* ZnAgLaAs₂ in P3m1: GW (G0W0@PBE) calculated bandgap 0.3 eV
* ordered Mg₀.₃₇₅Zn₀.₆₂₅O in Pm: LDA hole eff. mass (directional harmonic avg.) 0.726 m0
* Fe₂GeS₂Se in Pc: AM05 effective mass of electrons 1.08 m0
* LiNa₂SbO₄ in P6̄m2, +0.5% isotropic strain within the (0001) plane: PBE total energy per atom referenced to zero strain 0.323 meV/atom, average in-plane stress (tensile positive) 0.798 GPa
* AgS4Cl in I41/a, on the lattice of AgS4Br: PBEsol density of states N(E) averaged over approximately E_F ± 0.4 eV 0.720 states/eV per atom
* NiPt₂PdSi₄ in Pm: revTPSS (remark: doubtful: it includes the strain energy of another functional's geometry) enthalpy of formation -0.6 eV atom⁻¹
* ScGe₂SbTe₅ in P3m1: r2SCAN calculated bandgap 0.3 eV
* Hf₂CN in P4/mmm: PBEsol average volume per atom 12 Å^3/atom
* cadmium silicon phosphide (CdSiP₂) in P3m1: PET-MAD-S 1.6 (machine-learned potential) average volume per atom 22 Å^3/atom
* ordered Ge₀.₅Si₂.₅N₄ in Pm: PBE (remark: doubtful: it includes the strain energy of another functional's geometry) enthalpy of formation -1.0 eV atom⁻¹
* ZnMgSi₂O₆ in R3, [112̄0] axis strained uniaxially by -3.6%: rigid-ion Morse (force field) total energy per atom referenced to zero strain 8.534 meV/atom, uniaxial stress (tension positive) -8.339 GPa
* ZrTi3O8 in Pmmm: TPSS effective mass of electrons 0.97 m0
* lithium formate monohydrate (LiCH₃O₃), P = 2 GPa: PBE+D3(BJ) calculated bandgap 5.2 eV
* Al₂Zr₄CN in P3̄m1, in the unit cell of Ti₄Al₂CN: PBEsol mean distance to the closest neighbouring atom 2.294 Å, avg. NN distance at the Zr site (3 neighbors) 2.146 Å
* SnHfS₄ in C2/m, [001] axis strained uniaxially by -1.2%: PBE+D3(BJ) (remark: doubtful) density of states N(E) averaged over approximately E_F ± 0.2 eV 0.056 states/eV per atom
* GeSi₂N₄ in Pm, +2% isotropic strain within the (001) plane: MS2 calculated minimum direct band gap 3.556 eV
* Ni₆Y₃Si₂ in Im3̄m, [111] axis strained uniaxially by +2.4%: PBE (remark: doubtful) avg. transverse strain ε_T -0.599 %
* AlGaIn₂As₄ in P4̄2m: PBE volumetric mass density 4.911 g/cc, mean distance to the closest neighbouring atom 2.544 Å, lattice parameter along the a axis 5.948 Å, c-axis lattice parameter 5.983 Å, avg. NN distance at the As site (4 neighbors) 2.583 Å
* PdCu5 in C2/m: PBE shortest Pd–neighbor distance in the first coordination shell 2.609 Å, maximum distance from Pd to its first-shell neighbors 2.682 Å
* Ti₂SrSnO₆ in P4mm: SevenNet-l3i5 (machine-learned potential) (remark: doubtful: it relaxed to a cell whose proportions differ from the given one's by over 8%) average volume per atom 14 Å^3/atom
* ordered W₀.₅Mo₀.₅O₂ in P6̄m2, -1% isotropic strain within the (0001) plane: PET-OMat-S+D3(BJ) (machine-learned potential) lowest zone-center optical phonon frequency (negative if imaginary) 22.36 cm⁻¹
* cementite-type tricobalt carbide: PBEsol enthalpy of formation 0.0 eV atom⁻¹ [experimental value: formation enthalpy 3.95 kcal/mol, or 0.0428 eV/atom (298 K)]
* VPb₂NdO₆ in C2/c: PBE+U lattice parameter along the a axis 10.19 Å, b-axis length 5.690 Å, c-axis lattice parameter 10.55 Å, lattice angle β of the conventional cell 107.6 deg
* Hf₂PbBaO₆ in P4/mmm, -0.8% isotropic strain within the (001) plane: PBEsol effective mass of electrons 0.79 m0
* ordered Ge₂.₅Si₀.₅N₄ in Pm, [010] axis strained uniaxially by -0.5%: PBEsol (remark: doubtful) hole eff. mass (directional harmonic avg.) 4.864 m0
* galena (lead sulfide): PBEsol ν (Hill average) 0.268, v_L (polycrystal) 3.676 km s⁻¹, S-wave velocity of the polycrystalline material 2.071 km s⁻¹, θ_D from the mean sound velocity 232.4 K [experimental value: Poisson's ratio 0.28 (300 K, ultrasonic pulse-echo), longitudinal speed of sound 3450 m/s, or 3.45 km/s (300 K, ultrasonic pulse-echo), transverse speed of sound 1910 m/s (NaCl type), Debye temperature 228 K]
* HfZrSe4, sheet, -3% uniaxial strain along a shortest lattice vector: CHGNet 0.3.0+D3(BJ) (machine-learned potential) total energy per atom referenced to zero strain 2.746 meV/atom, uniaxial membrane stress (negative in compression) -0.757 N/m
* 3R-WS2 in R3m, -2% biaxial strain in the (10-10) plane: GW (G0W0@PBE) calculated minimum direct band gap 2.464 eV [experimental value: unstrained WS2 (3R, R3m): smallest direct gap 2.06 eV (77 K, A exciton transition energy, exciton binding not added)]
* ReZrS₃Te in P3m1, in the unit cell of MoReS₃Te: PBE density of states N(E) averaged over approximately E_F ± 0.2 eV 0.974 states/eV per atom
* FeAgLiF₄ in Pc: PBE+U lattice parameter along the a axis 6.162 Å, b-axis length 5.583 Å, c-axis lattice parameter 5.619 Å, lattice angle β of the conventional cell 111.6 deg
* Al₁₂Hf₃Sc in P4mm: SevenNet-l3i5 (machine-learned potential) average volume per atom 17 Å^3/atom
* rutile titanium dioxide in P4₂/mnm, applied [001]–[100] shear of +4.5%: PBE calculated minimum direct band gap 1.837 eV [experimental value: unstrained TiO2 (rutile, P42/mnm): smallest direct gap 3.2 eV]